{"formula": "Nb₄CoSi", "sg": "P4/mcc", "case": "element: Si, hole: whole", "xc": "r2SCAN, with a whole hole", "first inflection point of the Si K-edge with a full core hole [eV]": 1838.7, "Si K-edge first-peak energy with a full core hole [eV]": 1844.2, "Si K-edge XANES first-peak cross section (full core hole) [Mb]": 0.200, "Si K-edge XANES main peak position with a full core hole [eV]": 1844.2}